Compound & System & Method & Remark & Bader atomic charge of H [e] \\
\hline
V_O filled by one H in low-density amorphous InGaZnO$_{4}$ (mass density 5.53 g/cm³) & q = 0, d(H–Ga) = 1.61 Å, d(H–In) = 1.96 Å, d$_{min}$(H···O) = 2.59 Å & r²SCAN & a learned potential made the glass & -0.46 \\